{"formula": "CdZn4O5", "sg": "Immm, orthorhombic", "xc": "PBEsol", "remark": "doubtful", "hole effective mass (harmonic mean over directions) [m₀]": 1.022}
{"formula": "Re2SSe3", "sg": "P3m1", "xc": "rev-vdW-DF2", "remark": "doubtful: it relaxed to a cell whose proportions differ from the given one's by over 8%", "lowest zone-center optical phonon frequency (negative if imaginary) [cm⁻¹]": 22.20}
{"formula": "Ag3TeSe4", "sg": "Pm-3m, cubic", "case": "ordered, space group C2/m, 50% unlike pairs", "xc": "PET-OMAD-S (machine-learned potential)", "volume per atom [Å^3/atom]": 21.4}
{"formula": "MgCdS2", "sg": "P4/mmm, tetragonal", "xc": "r2SCAN", "bulk elastic modulus [GPa]": 82}